[r²SCAN+rVV10] GaSiPS (P3m1), at 600 K: ω at 50% κ_ph accumulation = 78 cm^-1, ω at 90% κ_ph accumulation = 170 cm^-1
[DFT (r2SCAN)] YScOSe2 (P4/nmm, tetragonal), T/K = 300: ω at 50% κ_ph accumulation = 83 cm^-1, ω at 90% κ_ph accumulation = 387 cm^-1
[DFT (r2SCAN)] MgAl3SiO6(BO3) (Pnma), at 600 K: ω at 50% κ_ph accumulation = 95 cm^-1, ω at 90% κ_ph accumulation = 281 cm^-1
[r²SCAN+U+rVV10] RbVCl3 (P6_3/mmc, hexagonal), T/K = 300: ω at 50% κ_ph accumulation = 128 cm^-1, ω at 90% κ_ph accumulation = 274 cm^-1